Calculated properties

At the r2SCAN meta-GGA level, Mg2LaSb2 [P-3m1, trigonal] shows a net moment of 0.00 μB per atom.
At the r2SCAN+rVV10 level, PbCs2GeBr6 [P4mm, tetragonal] shows a net moment of 0.00 μB per atom.
At the r2SCAN meta-GGA level, Ca2Na8Rb3H7 [I4/mmm, tetragonal] shows a net moment of 0.00 μB per atom.
At the r2SCAN meta-GGA level, NiLaBN [P4/nmm, tetragonal] shows a net moment of 0.00 μB per atom.
According to DFT (PBEsol), K2LuZn3Ge3 [P3m1] has a net moment of 0.00 μB per atom.
At the r2SCAN+rVV10 level, LaLiGeS4 [Ama2, orthorhombic] shows a net moment of 0.00 μB per atom.
At the r2SCAN meta-GGA level, ZrLu2S [R-3m, rhombohedral] shows a net moment of 0.00 μB per atom.
At the r2SCAN+D4 level, LuLaO2I2 [P4mm, tetragonal] shows a net moment of 0.00 μB per atom.
At the r2SCAN meta-GGA level, CaSiH [R-3m] shows a net moment of 0.00 μB per atom.
At the r2SCAN meta-GGA level, LiNbSi2O7·3H2O [P1, triclinic] shows a net moment of 0.00 μB per atom.
According to r2SCAN+rVV10, Al3Cu2 [P-3m1, trigonal] has a net moment of 0.00 μB per atom.
At the r2SCAN meta-GGA level, CdAg2Mg [Fm-3m, cubic] shows a net moment of 0.00 μB per atom.